DFT results

Within r2SCAN, Sc$_{2}$Ru$_{2}$Al [Immm, orthorhombic] (on the lattice of Sc2Co2Al) is found to have a calculated band gap of 0.00 eV.
Sr$_{2}$Rh [Fm$\bar{3}$m, cubic] was studied in HSE06, where its calculated band gap equals 0.00 eV.
MnAl$_{5}$ [Amm2, orthorhombic] was studied in PBE0+SOC (remark: doubtful: the k-points may have missed a band edge, or a crossing of bands), where its calculated band gap equals 0.66 eV.
CuBC$_{4}$N$_{4}$ [P$\bar{4}$3m, cubic] (-0.8% biaxial strain in the (001) plane) was studied in HSE06, where its calculated band gap equals 4.82 eV.
LiRhTe2 [R-3m] was studied in HSE06, where its calculated band gap equals 0.48 eV.
ordered Ta$_{0.5}$Nb$_{0.5}$Cr$_{2}$ [F$\bar{4}$3m, cubic] (on the lattice of HfNbCr4) was studied in LDA, where its calculated band gap equals 0.00 eV.
Within PBE0, NaRhS$_{2}$ [P$\bar{3}$m1, trigonal] (+1% uniaxial strain along [11-20]) is found to have a calculated band gap of 2.79 eV.
NiPtGeO6 [Cm] was studied in M06, where its calculated band gap equals 3.08 eV.
Within HSE06, SrMg$_{5}$P$_{4}$ [P$\bar{3}$m1, trigonal] is found to have a calculated band gap of 1.89 eV.
Within HSE06, WPt$_{2}$ [Immm, orthorhombic] (+3% biaxial strain in the (001) plane, other dimensions held) is found to have a calculated band gap of 0.00 eV.
SrCa$_{2}$N$_{2}$ [P$\bar{3}$m1, trigonal] was studied in DD-RSH-CAM, where its calculated band gap equals 2.80 eV.
Within HSE06, PdPbF6 [R-3] (-2% biaxial strain in the (0001) plane) (remark: doubtful: it relaxed to a cell whose proportions differ from the given one's by over 8%) is found to have a calculated band gap of 3.73 eV.
Ca2AgO6I [R3] (+3% uniaxial strain along [1-100]) was studied in r2SCAN (remark: doubtful: this method may have relaxed the cell to another structure than the given one), where its calculated band gap equals 1.67 eV.
Nb$_{6}$CN$_{5}$ [P$\bar{3}$1m, trigonal] was studied in HSE06, where its calculated band gap equals 0.00 eV.
IrSF [P3m1] (at 4 GPa) was studied in rVV10, where its calculated band gap equals 0.87 eV.
Within HSE06, Ga$_{6}$P$_{3}$AsSb$_{2}$ [P3m1, trigonal] is found to have a calculated band gap of 0.34 eV.